LAK + Boltzmann transport with a constant mean free path run on Nb3Ga2 [No. 127], structure optimized with r2SCAN (remark: the same calculation in r2SCAN missed its lab check; so anisotropic that a polycrystal's value can lie far from the mean) finished: apparent carrier concentration from the magnitude of the mean Hall coefficient at 295 K = 2.08 ×10²² cm⁻³, Hall mobility μH at 295 K per nanometer of mean free path = 1.64 cm²/Vs
LAK + Boltzmann transport with a constant mean free path run on Na3AgIn2 [No. 227], structure optimized with r2SCAN (remark: the same calculation in r2SCAN missed its lab check; may not be converged) finished: apparent carrier concentration from the magnitude of the mean Hall coefficient at 295 K = 1.38 ×10²² cm⁻³, Hall mobility μH at 295 K per nanometer of mean free path = 1.45 cm²/Vs
r2SCAN + spin-orbit coupling + Boltzmann transport with a constant mean free path run on Re3As7 [No. 229], structure optimized with r2SCAN (remark: the same calculation in r2SCAN missed its lab check; the mean Hall coefficient's sign depends on the scattering that is assumed) finished: apparent carrier concentration from the magnitude of the mean Hall coefficient at 295 K = 0.888 ×10²² cm⁻³, Hall mobility μH at 295 K per nanometer of mean free path = 1.07 cm²/Vs
LAK + Boltzmann transport with a constant mean free path run on CsRh2As2 [I4/mmm], r2SCAN structure (remark: the same calculation in r2SCAN missed its lab check; so anisotropic that a polycrystal's value can lie far from the mean) finished: apparent carrier concentration from the magnitude of the mean Hall coefficient at 295 K = 0.735 ×10²² cm⁻³, Hall mobility μH at 295 K per nanometer of mean free path = 3.11 cm²/Vs
LAK + Boltzmann transport with a constant mean free path run on Heusler Pd2HfAl, structure optimized with r2SCAN (remark: the same calculation in r2SCAN missed its lab check; the lattice has imaginary phonons at 295 K in one or more functionals) finished: apparent carrier concentration from the magnitude of the mean Hall coefficient at 295 K = 47.9 ×10²² cm⁻³, Hall mobility μH at 295 K per nanometer of mean free path = 0.110 cm²/Vs
r2SCAN + spin-orbit coupling + Boltzmann transport with a constant mean free path run on TiRhSi [No. 62], at the r2SCAN equilibrium geometry, lattice constants ordered b < a < c (remark: the same calculation in r2SCAN missed its lab check) finished: apparent carrier concentration from the magnitude of the mean Hall coefficient at 295 K = 9.02 ×10²² cm⁻³, Hall mobility μH at 295 K per nanometer of mean free path = 0.436 cm²/Vs
LAK + Boltzmann transport with a constant mean free path run on SrSn3 [No. 166], structure optimized with r2SCAN (remark: the same calculation in r2SCAN missed its lab check) finished: apparent carrier concentration from the magnitude of the mean Hall coefficient at 295 K = 0.839 ×10²² cm⁻³, Hall mobility μH at 295 K per nanometer of mean free path = 2.66 cm²/Vs
r2SCAN + Boltzmann transport with a constant mean free path run on Ti3Rh5 [Pbam], r2SCAN structure, axes c < a < b (remark: this method missed its lab check) finished: apparent carrier concentration from the magnitude of the mean Hall coefficient at 295 K = 1.76 ×10²² cm⁻³, Hall mobility μH at 295 K per nanometer of mean free path = 1.93 cm²/Vs
r2SCAN + Boltzmann transport with a constant mean free path run on PdCu4 [No. 84], structure optimized with r2SCAN (remark: this method missed its lab check; the bands' parts of the mean Hall coefficient nearly cancel, so unequal scattering could change even its sign) finished: apparent carrier concentration from the magnitude of the mean Hall coefficient at 295 K = 26.8 ×10²² cm⁻³, Hall mobility μH at 295 K per nanometer of mean free path = 0.236 cm²/Vs
r2SCAN + Boltzmann transport with a constant mean free path run on Mg2Ni3Si Laves phase, structure optimized with r2SCAN (remark: this method missed its lab check; so anisotropic that a polycrystal's value can lie far from the mean) finished: apparent carrier concentration from the magnitude of the mean Hall coefficient at 295 K = 1.55 ×10²² cm⁻³, Hall mobility μH at 295 K per nanometer of mean free path = 2.48 cm²/Vs
LAK + Boltzmann transport with a constant mean free path run on Hf9Ni11 [No. 87], structure optimized with r2SCAN (remark: the same calculation in r2SCAN missed its lab check) finished: apparent carrier concentration from the magnitude of the mean Hall coefficient at 295 K = 1.90 ×10²² cm⁻³, Hall mobility μH at 295 K per nanometer of mean free path = 1.45 cm²/Vs
r2SCAN + Boltzmann transport with a constant mean free path run on Pt3Ge [No. 140], structure optimized with r2SCAN (remark: this method missed its lab check; the lattice has imaginary phonons at 295 K in one or more functionals; the bands' parts of the mean Hall coefficient nearly cancel, so unequal scattering could change even its sign) finished: apparent carrier concentration from the magnitude of the mean Hall coefficient at 295 K = 1.51 ×10²² cm⁻³, Hall mobility μH at 295 K per nanometer of mean free path = 0.716 cm²/Vs
PBEsol + Boltzmann transport with a constant mean free path run on Ta2V3Si [No. 194], structure optimized with r2SCAN (remark: the same calculation in r2SCAN missed its lab check) finished: apparent carrier concentration from the magnitude of the mean Hall coefficient at 295 K = 5.71 ×10²² cm⁻³, Hall mobility μH at 295 K per nanometer of mean free path = 0.927 cm²/Vs
r2SCAN + spin-orbit coupling + Boltzmann transport with a constant mean free path run on LaPd2Ge2 [No. 139], structure optimized with r2SCAN (remark: the same calculation in r2SCAN missed its lab check) finished: apparent carrier concentration from the magnitude of the mean Hall coefficient at 295 K = 8.28 ×10²² cm⁻³, Hall mobility μH at 295 K per nanometer of mean free path = 0.608 cm²/Vs
r2SCAN + Boltzmann transport with a constant mean free path run on bcc calcium metal, structure optimized with r2SCAN (remark: this method missed its lab check; the lattice has imaginary phonons at 295 K in one or more functionals; the bands' parts of the mean Hall coefficient nearly cancel, so unequal scattering could change even its sign) finished: apparent carrier concentration from the magnitude of the mean Hall coefficient at 295 K = 4.80 ×10²² cm⁻³, Hall mobility μH at 295 K per nanometer of mean free path = 1.19 cm²/Vs
r2SCAN + Boltzmann transport with a constant mean free path run on TaNiP [No. 62], at the r2SCAN equilibrium geometry, lattice constants ordered b < a < c (remark: this method missed its lab check; the bands' parts of the mean Hall coefficient nearly cancel, so unequal scattering could change even its sign) finished: apparent carrier concentration from the magnitude of the mean Hall coefficient at 295 K = 0.492 ×10²² cm⁻³, Hall mobility μH at 295 K per nanometer of mean free path = 2.99 cm²/Vs
r2SCAN + spin-orbit coupling + Boltzmann transport with a constant mean free path run on yuanjiangite (AuSn), structure optimized with r2SCAN (remark: the same calculation in r2SCAN missed its lab check) finished: apparent carrier concentration from the magnitude of the mean Hall coefficient at 295 K = 4.03 ×10²² cm⁻³, Hall mobility μH at 295 K per nanometer of mean free path = 1.35 cm²/Vs
r2SCAN + Boltzmann transport with a constant mean free path run on SrPtSi [No. 198], structure optimized with r2SCAN (remark: this method missed its lab check) finished: apparent carrier concentration from the magnitude of the mean Hall coefficient at 295 K = 0.556 ×10²² cm⁻³, Hall mobility μH at 295 K per nanometer of mean free path = 2.78 cm²/Vs
r2SCAN + Boltzmann transport with a constant mean free path run on Ru2B3 [No. 194], structure optimized with r2SCAN (remark: this method missed its lab check) finished: apparent carrier concentration from the magnitude of the mean Hall coefficient at 295 K = 2.86 ×10²² cm⁻³, Hall mobility μH at 295 K per nanometer of mean free path = 1.48 cm²/Vs
PBEsol + Boltzmann transport with a constant mean free path run on NbNiB2 [No. 62], at the r2SCAN equilibrium geometry, lattice constants ordered b < a < c (remark: the same calculation in r2SCAN missed its lab check; so anisotropic that a polycrystal's value can lie far from the mean) finished: apparent carrier concentration from the magnitude of the mean Hall coefficient at 295 K = 2.62 ×10²² cm⁻³, Hall mobility μH at 295 K per nanometer of mean free path = 1.09 cm²/Vs
LAK + Boltzmann transport with a constant mean free path run on YNi3Ga2 [No. 191], structure optimized with r2SCAN (remark: the same calculation in r2SCAN missed its lab check; the mean Hall coefficient's sign depends on the scattering that is assumed; so anisotropic that a polycrystal's value can lie far from the mean) finished: apparent carrier concentration from the magnitude of the mean Hall coefficient at 295 K = 1.70 ×10²² cm⁻³, Hall mobility μH at 295 K per nanometer of mean free path = 2.42 cm²/Vs
r2SCAN + spin-orbit coupling + Boltzmann transport with a constant mean free path run on Pd16S7 [I-43m], r2SCAN structure (remark: the same calculation in r2SCAN missed its lab check) finished: apparent carrier concentration from the magnitude of the mean Hall coefficient at 295 K = 2.02 ×10²² cm⁻³, Hall mobility μH at 295 K per nanometer of mean free path = 1.04 cm²/Vs
HSE06 + Boltzmann transport with a constant mean free path run on D019 Al3Y [P63/mmc], r2SCAN structure (remark: the same calculation in r2SCAN missed its lab check; so anisotropic that a polycrystal's value can lie far from the mean) finished: apparent carrier concentration from the magnitude of the mean Hall coefficient at 295 K = 4.50 ×10²² cm⁻³, Hall mobility μH at 295 K per nanometer of mean free path = 0.777 cm²/Vs
r2SCAN + Boltzmann transport with a constant mean free path run on La4Al5Br2 [Cmmm], r2SCAN structure, axes c < a < b (remark: this method missed its lab check; so anisotropic that a polycrystal's value can lie far from the mean) finished: apparent carrier concentration from the magnitude of the mean Hall coefficient at 295 K = 0.884 ×10²² cm⁻³, Hall mobility μH at 295 K per nanometer of mean free path = 1.45 cm²/Vs
HSE06 + Boltzmann transport with a constant mean free path run on cubic Laves phase NbBe2, structure optimized with r2SCAN (remark: the same calculation in r2SCAN missed its lab check) finished: apparent carrier concentration from the magnitude of the mean Hall coefficient at 295 K = 2.63 ×10²² cm⁻³, Hall mobility μH at 295 K per nanometer of mean free path = 1.21 cm²/Vs
HSE06 + Boltzmann transport with a constant mean free path run on LaMgAg [No. 189], structure optimized with r2SCAN (remark: the same calculation in r2SCAN missed its lab check) finished: apparent carrier concentration from the magnitude of the mean Hall coefficient at 295 K = 2.21 ×10²² cm⁻³, Hall mobility μH at 295 K per nanometer of mean free path = 1.75 cm²/Vs
PBEsol + Boltzmann transport with a constant mean free path run on Li2AgSn2 [I41/amd], r2SCAN structure (remark: the same calculation in r2SCAN missed its lab check) finished: apparent carrier concentration from the magnitude of the mean Hall coefficient at 295 K = 0.878 ×10²² cm⁻³, Hall mobility μH at 295 K per nanometer of mean free path = 3.27 cm²/Vs
PBEsol + Boltzmann transport with a constant mean free path run on ScAu4 [I4/m], r2SCAN structure (remark: the same calculation in r2SCAN missed its lab check) finished: apparent carrier concentration from the magnitude of the mean Hall coefficient at 295 K = 2.15 ×10²² cm⁻³, Hall mobility μH at 295 K per nanometer of mean free path = 1.72 cm²/Vs
HSE06 + Boltzmann transport with a constant mean free path run on CsGa7 [No. 166], structure optimized with r2SCAN (remark: the same calculation in r2SCAN missed its lab check; so anisotropic that a polycrystal's value can lie far from the mean) finished: apparent carrier concentration from the magnitude of the mean Hall coefficient at 295 K = 0.110 ×10²² cm⁻³, Hall mobility μH at 295 K per nanometer of mean free path = 11.2 cm²/Vs
PBEsol + Boltzmann transport with a constant mean free path run on hexagonal cupric selenide, structure optimized with r2SCAN (remark: the same calculation in r2SCAN missed its lab check; so anisotropic that a polycrystal's value can lie far from the mean) finished: apparent carrier concentration from the magnitude of the mean Hall coefficient at 295 K = 1.06 ×10²² cm⁻³, Hall mobility μH at 295 K per nanometer of mean free path = 2.39 cm²/Vs
r2SCAN + Boltzmann transport with a constant mean free path run on AlB2-type magnesium diboride, structure optimized with r2SCAN (remark: this method missed its lab check) finished: apparent carrier concentration from the magnitude of the mean Hall coefficient at 295 K = 6.49 ×10²² cm⁻³, Hall mobility μH at 295 K per nanometer of mean free path = 1.04 cm²/Vs
r2SCAN + Boltzmann transport with a constant mean free path run on CaNiGeH [P4/nmm], r2SCAN structure (remark: this method missed its lab check; so anisotropic that a polycrystal's value can lie far from the mean) finished: apparent carrier concentration from the magnitude of the mean Hall coefficient at 295 K = 1.90 ×10²² cm⁻³, Hall mobility μH at 295 K per nanometer of mean free path = 2.12 cm²/Vs